Computed values

compound, space group, system, functional, result
triclinic Sr₁₆GeV₇O₃₂, #2, -, r²SCAN+U, rigidity modulus 78 GPa; E-modulus 196 GPa
orthorhombic SrNiSn₂, #63, -, r2SCAN, magnetic moment per atom 0.0 μB per atom
YIrCu, Imma, -, r²SCAN+rVV10, calculated energy gap 0.0 eV
MgSiO3, C2/c, "(10-1) surface, atoms: as cut, against: GaN", r2SCAN, ionization energy (IE) calculated with a semilocal XC functional 9.74 eV; electron affinity at the semilocal level 4.72 eV
hexagonal CeMgPd(101̄0) surface, #189, -, r2SCAN, E_surf 1.1 J m-2
orthorhombic MgAg₅Hg₂, #55, -, r2SCAN, bulk elastic modulus 87 GPa
hexagonal Ti₃V₂Ge₃, #193, without spin polarization, r²SCAN+rVV10, density 6.46 g/cm^3; cohesive energy 5.29 eV atom⁻¹; D(E_F) 0.691 per eV per atom
monoclinic NbS₂Br₂, #12, H interstitial (Hᵢ), "r²SCAN+rVV10, against HSE06's band edges", "deepest defect transition level, from the nearer of the VBM and CBM 1.07 eV; donor level below the CBM 1.69 eV; acceptor ionisation energy (E_A − E_V) 1.07 eV; formation energy of H_i⁺ at the VBM 1.16 eV"